Formula	Symmetry	System	Method	WF [eV]
ZrSnSe4	C2/m	2D sheet, 4 layers	PBE+D3(BJ)	5.83